Simulation summary

1. ordered K0.5Li1.5TlI1.5Br1.5 (space group Cm): PBEsol (remark: doubtful) electron effective mass 0.52 m_e
2. TiNbCN (space group R3m): r²SCAN+rVV10 density of states within about 0.4 eV of the Fermi level 0.329 states/eV per atom
3. ordered Ta0.5Nb0.5B (space group Amm2): PBE density of states within about 0.4 eV of the Fermi level 0.217 states/eV per atom
4. γ-CuBr (110), 3.9-Å-thick slab: PW91 surface energy 0.11 J/m2